First-principles data

wurtzite AlN with Be on 25% of the cation sites and Si on 25% of the cation sites, stress-free, one quasi-random Al24Be12Si12N48 cell by r2SCAN+rVV10 -> mean basal-plane Born effective charge of N (⊥ c) -2.51 e, average Born effective charge of N along the c axis -2.64 e
wurtzite AlN with Ca on 16.7% of the cation sites and Ta on 8.33% of the cation sites, stress-free, one quasi-random Al36Ca8Ta4N48 cell by r2SCAN+rVV10 -> mean basal-plane Born effective charge of N (⊥ c) -2.64 e, average Born effective charge of N along the c axis -2.76 e
calcium- and titanium-codoped wurtzite AlN, with 8.33% and 8.33% of cation sites occupied, respectively, film orientation (0001), -1% biaxial strain, Al₄₀Ca₄Ti₄N₄₈ simulation cell, one quasi-random structure by r2SCAN+rVV10 -> mean basal-plane Born effective charge of N (⊥ c) -2.62 e, average Born effective charge of N along the c axis -2.79 e
magnesium- and hafnium-codoped wurtzite GaN, with 8.33% and 8.33% of cation sites occupied, respectively, film orientation (0001), +2% biaxial strain, Ga₄₀Mg₄Hf₄N₄₈ simulation cell, one quasi-random structure by r2SCAN+rVV10 -> mean basal-plane Born effective charge of N (⊥ c) -2.69 e, average Born effective charge of N along the c axis -2.86 e
calcium- and hafnium-codoped wurtzite AlN, with 8.33% and 8.33% of cation sites occupied, respectively, zero pressure, one Al₄₀Ca₄Hf₄N₄₈ SQS by r2SCAN+rVV10 -> mean basal-plane Born effective charge of N (⊥ c) -2.62 e, average Born effective charge of N along the c axis -2.80 e
strontium- and tin-codoped wurtzite GaN, with 12.5% and 12.5% of cation sites occupied, respectively, zero pressure, one Ga₃₆Sr₆Sn₆N₄₈ SQS by r2SCAN+rVV10 (remark: the gap is narrow, which makes responses unsure) -> mean basal-plane Born effective charge of N (⊥ c) -2.72 e, average Born effective charge of N along the c axis -2.80 e
wurtzite Al₀.₇₅Sc₀.₂₅N doped with Si (12.5% of cation sites), charge-compensated by cation vacancies (4.17% of cation sites), zero pressure, one Al₂₈Sc₁₂Si₆N₄₈ SQS by r2SCAN+rVV10 -> mean basal-plane Born effective charge of N (⊥ c) -2.70 e, average Born effective charge of N along the c axis -2.84 e
wurtzite Al₀.₇₅Sc₀.₂₅N doped with 25% Ga on the cation sites, zero pressure, one Al₂₄Sc₁₂Ga₁₂N₄₈ SQS by r2SCAN+rVV10 -> mean basal-plane Born effective charge of N (⊥ c) -2.72 e, average Born effective charge of N along the c axis -2.87 e
wurtzite AlN with Zn on 4.17% of the cation sites and V on 2.08% of the cation sites, stress-free, one quasi-random Al45Zn2VN48 cell by r2SCAN+rVV10 -> mean basal-plane Born effective charge of N (⊥ c) -2.54 e, average Born effective charge of N along the c axis -2.71 e
wurtzite Al0.67Sc0.33N with Ga on 50% of the cation sites, stress-free, one quasi-random Ga24Sc16Al8N48 cell by r2SCAN+rVV10 -> mean basal-plane Born effective charge of N (⊥ c) -2.80 e, average Born effective charge of N along the c axis -2.95 e
lithium- and zirconium-codoped wurtzite GaN, with 2.08% and 4.17% of cation sites occupied, respectively, zero pressure, one Ga₄₅Zr₂LiN₄₈ SQS by r2SCAN+rVV10 -> mean basal-plane Born effective charge of N (⊥ c) -2.66 e, average Born effective charge of N along the c axis -2.81 e
wurtzite Al₀.₆₇Sc₀.₃₃N doped with 16.7% Y on the cation sites, film orientation (0001), +3% biaxial strain, Al₂₄Sc₁₆Y₈N₄₈ simulation cell, one quasi-random structure by r2SCAN+rVV10 -> mean basal-plane Born effective charge of N (⊥ c) -2.88 e, average Born effective charge of N along the c axis -3.18 e
wurtzite Ga₀.₇₅Sc₀.₂₅N doped with 4.17% Gd on the cation sites, zero pressure, one Ga₃₄Sc₁₂Gd₂N₄₈ SQS by r2SCAN+rVV10 -> mean basal-plane Born effective charge of N (⊥ c) -2.81 e, average Born effective charge of N along the c axis -2.95 e